1. Cs4BiTaCl12 (space group R-3m): MACE-MPA-0 (machine-learned potential) (remark: doubtful: it relaxed to a cell whose proportions differ from the given one's by over 8%) lowest zone-centre optic mode frequency (negative when imaginary) -26.95 cm⁻¹
2. PbTi2SnO6 (space group R32): SevenNet-0 (machine-learned potential) lowest zone-centre optic mode frequency (negative when imaginary) -189.9 cm⁻¹